DFT results

| Crystal | Space group | Case | Method | Remark | Result | measured |
|---|---|---|---|---|---|---|
| PbSnTe₃ (lead tin telluride) | R3m | - | PBE | - | formation enthalpy -0.19 eV per atom | - |
| YInN2 | R-3m | - | PBEsol | - | lattice constant a 3.407 Å; c 15.96 Å | - |
| cubic ZnTe(110) surface | - | 6.5 Å slab | PBE | - | electron affinity 3.56 eV | ZnTe (cubic, F-43m): electron affinity 3.53 eV (298 K) |
| SnBi intermetallic | I4̄m2 | (100)-oriented surface, 9.3 Å slab | PET-OMAD-S (machine-learned potential) | - | surface energy per unit area 0.36 J/m^2 | - |
| NbSe2 | P63/mmc | sheet, 5 layers | PBE+D3(BJ) | - | mean nearest-neighbour distance 2.591 Å; out-of-plane distance between the outermost atoms 27.86 Å; mean interlayer distance 6.118 Å | - |
| ZrMoS₄ (zirconium molybdenum sulfide) | P6̄m2 | - | optB88-vdW | doubtful: the average over energy may be far from the value at the Fermi level itself, and can even change the other way | DOS within ~0.4 eV of EF 0.184 states/eV per atom | - |
| CsPbI₂Br perovskite | P4/mmm | - | PET-OMAD-S+D3(BJ) (machine-learned potential) | doubtful: the cell and its end members may not have kept one structure | ΔE_mix vs. Pm3̄m CsPbBr₃ and Pm3̄m CsPbI₃ 0.521 meV/atom | - |
| GeSiC | P3m1 | (11-20) surface, 6.7 Å film | PBEsol | - | electron work function 4.57 eV | - |
| Al₃GaPAs₃ | Pm | - | RPBE+D3 | doubtful: it includes the strain energy of another functional's geometry | formation enthalpy -0.49 eV per atom | - |
| Ti3CN2 | P-3m1 | (10-10) surface, 7.9 Å film | PBE | - | surface energy per unit area 2.94 J/m^2 | - |
| monoclinic GaAlO₃(001) surface | C2/m | 16.5 Å slab | LDA | - | surface energy per unit area 2.40 J/m^2 | - |
| FeCr2O4 | Fd-3m | neutral Li interstitial, 28-atom cell | revPBE | - | DOS within ~0.4 eV of EF 0.235 states/eV per atom; spin polarisation of the electronic states near the Fermi level 90.10 %; net magnetic moment of the simulation cell (spin only) 8.98 Bohr magnetons; largest atomic spin magnetic moment 3.276 Bohr magnetons | - |